Computed values

V-doped 4H-SiC (P6₃mc, 1.56% of Si sites substituted, 7.6×10²⁰ cm⁻³), r2SCAN cell dimensions of the dopant-free crystal, periodic neutral dopants, k site 4-fold coordinated by C, local point group m, spin-orbit effects excluded; LAK on r2SCAN geometries (remark: not checked against measurements; another form is close in energy, and other methods may prefer it); computed ⟨E⟩ − Ev of the minority-spin impurity band in the bandgap: 2.71 eV; computed E_min − EV for the minority-spin impurity band in the band gap: 2.67 eV; computed upper limit of the minority-spin band of impurity gap states above the valence-band maximum (VBM): 2.75 eV; percentage occupancy of the spin-down (minority) impurity band in the gap: 0.0 %; V character of the minority-spin in-gap impurity band: 85 %; contribution of the atoms neighboring V to the minority-spin in-gap impurity band: 2 %